orthorhombic rubidium trisulfide [Cmc21]
functional: PBE
formation energy: -0.8 eV per atom